{"compound": "AuRhCa2N", "space_group": "P4/mmm", "method": "r²SCAN", "mean Bader effective charge QB of Ca [e]": 1.42, "mean Bader effective charge QB of Rh [e]": -0.20, "mean Bader effective charge QB of Au [e]": -1.25, "mean Bader effective charge QB of N [e]": -1.39}
{"compound": "Lu2BaO4", "space_group": "Pnma", "method": "r²SCAN", "mean Bader effective charge QB of Ba [e]": 1.51, "mean Bader effective charge QB of Lu [e]": 2.16, "mean Bader effective charge QB of O [e]": -1.46}
{"compound": "Zn4RuCe2", "space_group": "P4/nmm", "method": "r²SCAN", "mean Bader effective charge QB of Ce [e]": 1.23, "mean Bader effective charge QB of Ru [e]": -0.85, "mean Bader effective charge QB of Zn [e]": -0.40}
{"compound": "Ga2GeS4", "space_group": "Cccm", "method": "r²SCAN", "mean Bader effective charge QB of Ga [e]": 1.31, "mean Bader effective charge QB of Ge [e]": 0.99, "mean Bader effective charge QB of S [e]": -0.90}
{"compound": "InSc3Cu3Ba3O12", "space_group": "I222", "method": "r²SCAN+U", "mean Bader effective charge QB of Ba [e]": 1.57, "mean Bader effective charge QB of Cu [e]": 1.02, "mean Bader effective charge QB of Sc [e]": 2.08, "mean Bader effective charge QB of In [e]": 1.94, "mean Bader effective charge QB of O [e]": -1.33}
{"compound": "V2Cu2O7", "space_group": "C2/c", "method": "r²SCAN+U", "mean Bader effective charge QB of Cu [e]": 1.23, "mean Bader effective charge QB of V [e]": 2.33, "mean Bader effective charge QB of O [e]": -1.02}
{"compound": "La4Te3S", "space_group": "R-3m", "method": "r²SCAN+rVV10", "mean Bader effective charge QB of La [e]": 1.49, "mean Bader effective charge QB of Te [e]": -1.45, "mean Bader effective charge QB of S [e]": -1.62}
{"compound": "PtRh6", "space_group": "C2/m", "method": "r²SCAN", "mean Bader effective charge QB of Rh [e]": 0.05, "mean Bader effective charge QB of Pt [e]": -0.32}
{"compound": "NiBaO2", "space_group": "Cmcm", "method": "r²SCAN+U", "mean Bader effective charge QB of Ba [e]": 1.57, "mean Bader effective charge QB of Ni [e]": 0.86, "mean Bader effective charge QB of O [e]": -1.22}
{"compound": "Ga3Zn3Ag", "space_group": "P63/m", "method": "r²SCAN", "mean Bader effective charge QB of Ag [e]": -0.38, "mean Bader effective charge QB of Zn [e]": 0.12, "mean Bader effective charge QB of Ga [e]": 0.01}
{"compound": "Zn4CuBa", "space_group": "C2/m", "method": "r²SCAN", "mean Bader effective charge QB of Ba [e]": 1.21, "mean Bader effective charge QB of Cu [e]": -0.44, "mean Bader effective charge QB of Zn [e]": -0.19}
{"compound": "NiZnSb2", "space_group": "P-3m1", "method": "r²SCAN", "mean Bader effective charge QB of Ni [e]": -0.25, "mean Bader effective charge QB of Zn [e]": 0.29, "mean Bader effective charge QB of Sb [e]": -0.02}
{"compound": "Zn2Mn", "space_group": "P6/mmm", "method": "r²SCAN", "mean Bader effective charge QB of Mn [e]": 0.52, "mean Bader effective charge QB of Zn [e]": -0.26}
{"compound": "Ce3AsS5Cl2", "space_group": "Cc", "method": "r²SCAN", "mean Bader effective charge QB of Ce [e]": 1.96, "mean Bader effective charge QB of As [e]": 0.81, "mean Bader effective charge QB of S [e]": -1.04, "mean Bader effective charge QB of Cl [e]": -0.75}
{"compound": "CuTl2Cl2F2", "space_group": "Cmce", "method": "r²SCAN+U+rVV10", "mean Bader effective charge QB of Tl [e]": 0.80, "mean Bader effective charge QB of Cu [e]": 1.23, "mean Bader effective charge QB of Cl [e]": -0.65, "mean Bader effective charge QB of F [e]": -0.77}
{"compound": "Ca5Sb2As", "space_group": "Pnma", "method": "r²SCAN+rVV10", "mean Bader effective charge QB of Ca [e]": 1.34, "mean Bader effective charge QB of Sb [e]": -2.12, "mean Bader effective charge QB of As [e]": -2.13}
{"compound": "Cm2O2S", "space_group": "P-3m1", "method": "r²SCAN", "average Bader charge of Cm [e]": 2.01, "mean Bader effective charge QB of O [e]": -1.35, "mean Bader effective charge QB of S [e]": -1.33}
{"compound": "Ag2ZrP2O8", "space_group": "P-3", "method": "r²SCAN", "mean Bader effective charge QB of Ag [e]": 0.76, "mean Bader effective charge QB of Zr [e]": 2.80, "mean Bader effective charge QB of P [e]": 3.88, "mean Bader effective charge QB of O [e]": -1.51}
{"compound": "SnPd2SrAs", "space_group": "P4/nmm", "method": "r²SCAN", "mean Bader effective charge QB of Sr [e]": 1.44, "mean Bader effective charge QB of Pd [e]": -0.63, "mean Bader effective charge QB of Sn [e]": 0.20, "mean Bader effective charge QB of As [e]": -0.37}
{"compound": "VTl3Br7", "space_group": "C2", "method": "r²SCAN+U+rVV10", "mean Bader effective charge QB of Tl [e]": 0.76, "mean Bader effective charge QB of V [e]": 1.64, "mean Bader effective charge QB of Br [e]": -0.56}
{"compound": "CeHIBr", "space_group": "P-3m1", "method": "r²SCAN+rVV10", "mean Bader effective charge QB of Ce [e]": 1.84, "mean Bader effective charge QB of H [e]": -0.60, "mean Bader effective charge QB of I [e]": -0.58, "mean Bader effective charge QB of Br [e]": -0.66}
{"compound": "GaMnSc", "space_group": "P63/mmc", "method": "r²SCAN", "mean Bader effective charge QB of Sc [e]": 1.43, "mean Bader effective charge QB of Mn [e]": -0.12, "mean Bader effective charge QB of Ga [e]": -1.31}
{"compound": "MgAg6Ga4", "space_group": "P-6m2", "method": "r²SCAN", "mean Bader effective charge QB of Mg [e]": 1.55, "mean Bader effective charge QB of Ag [e]": -0.30, "mean Bader effective charge QB of Ga [e]": 0.06}
{"compound": "HgIBr", "space_group": "Cmc21", "method": "r²SCAN+rVV10", "mean Bader effective charge QB of Hg [e]": 0.57, "mean Bader effective charge QB of I [e]": -0.19, "mean Bader effective charge QB of Br [e]": -0.39}